Simulation summary

Calculations on BaSi (Cmcm) (at 1 GPa) with DFT-PBEsol yield a near-Fermi-level density of states (DOS, window half-width ≈ 0.2 eV) of 0.329 states/eV per atom.